Computed values

Task: estimate the HSE06 on r²SCAN geometries result for an O vacancy (charge +1; the missing O was bonded to 1 In and 2 Zn; nearest metals In at 1.9 Å, Zn at 2.4 Å, Zn at 2.7 Å, Ga at 3.2 Å and Ga at 3.4 Å) in low-density non-crystalline InGaZnO4 (mass density 4.75 g/cm³) (remark: not checked against measurements; a learned potential made the glass; this form is never the stable one in HSE06).
Answer: rms width of the whole ESR spectrum from In, Ga and H hyperfine coupling 509.9 mT, residual In, Ga and H hyperfine-induced ESR width without the dominant nucleus (SD of the full spectrum about its centre) 24.1 mT and spin participation ratio (as a fraction of a cell of about 170 atoms) 0.023